formula, case, functional, energy per atom referenced to the P3m1 structure [meV atom⁻¹]
4H-SiC, started as P63mc (form 2), PET-OMat-S (machine-learned potential), 2.20